Simulation summary

compound  space group  system  method  remark  work function [eV]
PtAu4Ag  Cmc21  (010) surface, 7.4 Å film  hybrid DFT (HSE06)  doubtful: the cells may differ in a second way, such as a distortion that only some of them made, so their differences needn't come from the stated change  5.06
Hf2TaS4Se2  C2/m  sheet, 3 layers  DFT-LDA  -  5.45
Ba2TaS2Se2  I4/mmm, tetragonal  (100) surface, 11.9-Å-thick slab  r²SCAN+rVV10  -  3.36
alpha-TiCl3  -  free-standing 2D crystal, 2-layer slab  DFT-LDA  -  5.37